HSE06-D3(BJ)//r2SCAN+rVV10 with a CCSD(T) cluster correction gives the etch step (*Si)(*SiH)2SiH + HCl(g) → (*SiH)2SiHCl + *SiH (HCl breaking the Si-Si back bond) on (110) surface of silicon with every outermost atom terminated by a single hydrogen atom (simulation cell of 1.25 nm²) (remark: r2SCAN+rVV10 missed its lab check on barriers) a barrier height ΔE‡ above the adsorbed pre-reaction complex of 2.49 eV, an E_TS (relative to separated reactants) of 2.35 eV, an energy barrier for the reverse reaction of 2.70 eV and an overall E_a (max. rise from any state to a later state) of 2.49 eV.

r2SCAN+rVV10 gives the reaction H2S → SH* + H* (dissociative adsorption) on bare siloxane-terminated α-quartz SiO2(0001) (in-plane supercell area of 1.44 nm²) (remark: this method missed its lab check on barriers; may be largely strain; the products lie above the transition state; the saddle covers only part of the step; the saddle may be that of another motion) an intrinsic activation energy (adsorbed state to transition state) of 2.25 eV and an energy of the transition state with respect to the infinitely separated reactants of 2.07 eV.